Task: estimate the DD-PBE0 on HSE06 geometries result for a substitutional molybdenum impurity in silicon (Si) (charge -1, spin 1/2, about D2d symmetry, nucleus: Si with 4 Si at 2.36 Å, 6.67 Å from the atom with the most spin, mean of 8 alike).
Answer: net spin within the atom's Voronoi cell 0.000 electrons